We ran r²SCAN on hexagonal Hf2TaB6 in P6/mmm, No. 191 and found that its reflectance (450 nm) is 46 %, its reflectance (550 nm) is 47 %, its reflectance (633 nm) is 49 % and its reflectance (650 nm) is 51 %.

We ran r²SCAN on orthorhombic Zr2RhCu in Amm2, No. 38 and found that its reflectance (450 nm) is 49 %, its reflectance (550 nm) is 51 %, its reflectance (633 nm) is 53 % and its reflectance (650 nm) is 54 %.

When hexagonal GaVS2 in P-6m2, No. 187 is calculated with r²SCAN, the reflectance (450 nm) is 59 %, the reflectance (550 nm) is 51 %, the reflectance (633 nm) is 50 % and the reflectance (650 nm) is 51 %.

When orthorhombic BaPdIn4 in Pmma, No. 51 is calculated with r²SCAN, the reflectance (450 nm) is 65 %, the reflectance (550 nm) is 66 %, the reflectance (633 nm) is 65 % and the reflectance (650 nm) is 64 %.

When orthorhombic LaAg2In3 in Immm, No. 71 is calculated with r²SCAN, the reflectance (450 nm) is 59 %, the reflectance (550 nm) is 64 %, the reflectance (633 nm) is 69 % and the reflectance (650 nm) is 69 %.

We ran r²SCAN on cubic Nb6PtAu in Pm-3, No. 200 and found that its reflectance (450 nm) is 65 %, its reflectance (550 nm) is 64 %, its reflectance (633 nm) is 64 % and its reflectance (650 nm) is 65 %.

When rhombohedral MgZn3 in R-3m, No. 166 is calculated with r²SCAN, the reflectance (450 nm) is 79 %, the reflectance (550 nm) is 74 %, the reflectance (633 nm) is 76 % and the reflectance (650 nm) is 76 %.

We ran r²SCAN on tetragonal MgIn9Ga2 in P4/mmm, No. 123 and found that its reflectance (450 nm) is 91 %, its reflectance (550 nm) is 90 %, its reflectance (633 nm) is 90 % and its reflectance (650 nm) is 90 %.

We ran r²SCAN on orthorhombic DyRhGe2 in Immm, No. 71 and found that its reflectance (450 nm) is 46 %, its reflectance (550 nm) is 45 %, its reflectance (633 nm) is 46 % and its reflectance (650 nm) is 47 %.

We ran r²SCAN on hexagonal La3Ni2Ga3 in P-62m, No. 189 and found that its reflectance (450 nm) is 58 %, its reflectance (550 nm) is 56 %, its reflectance (633 nm) is 65 % and its reflectance (650 nm) is 66 %.

We ran r²SCAN on rhombohedral BaPd2Ge in R-3m, No. 166 and found that its reflectance (450 nm) is 44 %, its reflectance (550 nm) is 51 %, its reflectance (633 nm) is 46 % and its reflectance (650 nm) is 47 %.